{"compound": "one Re atom on free-standing monolayer 1H-WS2 with two neighbouring S vacancies in the upper face", "system": "where it lands from below", "method": "r2SCAN+rVV10", "Bader effective charge of Re, positive for electron loss [e]": 0.73, "Hirshfeld spin population of Re, N↑ − N↓ [μ_B]": 0.07, "total magnetisation [μ_B]": 1, "nearest-neighbour Re–W distance [Å]": 2.21, "nearest-neighbour Re–S distance [Å]": 2.25}